Simulation summary

amorphous oxide with a metal composition of In:Ga:Zn = 3:1:2, O atom (bonded to 2 In and 2 Zn at 2.00 to 2.21 Å), quenched, defect-free, sample ID 5; LAK on r2SCAN geometries (remark: such values missed their lab check; a learned potential made the glass); ¹⁷O QCC (C_Q) 2.01 MHz
amorphous In-Zn-O with In:Zn = 1:3, O atom (bonded to 1 In and 3 Zn; 3.71 Å from the defect) at an O vacancy (charge 0; the missing O was bonded to 2 In and 2 Zn; nearest metals In at 1.4 Å, Zn at 2.1 Å, In at 2.7 Å, Zn at 3.2 Å and Zn at 3.3 Å); HSE06 on r2SCAN geometries (remark: such values missed their lab check; a learned potential made the glass; includes a lasting rearrangement of the glass; the sign means little, as η is near 1); ¹⁷O QCC (C_Q) -1.63 MHz
amorphous In-Ga-O with In:Ga = 1:5, O atom (bonded to 3 Ga; 3.11 Å from the defect) at an O vacancy (charge 0; the missing O was bonded to 3 Ga; nearest metals Ga at 1.5 Å, Ga at 1.6 Å, Ga at 2.2 Å, Ga at 3.5 Å and Ga at 3.9 Å); HSE06 on r2SCAN geometries (remark: such values missed their lab check; a learned potential made the glass); ¹⁷O QCC (C_Q) -5.14 MHz
amorphous oxide with a metal composition of In:Ga:Zn = 3:2:1, O atom (bonded to 3 In and 1 Zn; 3.97 Å from the defect) at an O vacancy holding one H (charge -1; as H on metal; the missing O was bonded to 3 In and 1 Ga; nearest metals Ga at 2.0 Å, In at 2.3 Å, In at 2.3 Å, In at 2.8 Å and Zn at 3.5 Å); LAK on r2SCAN geometries (remark: such values missed their lab check; a learned potential made the glass; it may ionize in a larger cell; metals trap two of the electrons, and in HSE06 such forms are almost never as stable as charge +1; includes a lasting rearrangement of the glass); ¹⁷O QCC (C_Q) 3.20 MHz